When a Ni substitutional on Si in TiSi₂ (Fddd, #70) (element-rich limits at μ_i = μ_i(pure element) or where a vacancy formation energy reaches zero, other compounds neglected) is calculated with DFT-r2SCAN (remark: not checked against measurements), the solution energy (Ti-rich, Ni from bulk Ni) is 0.38 eV and the solution energy (Si-rich, Ni from bulk Ni) is 1.18 eV.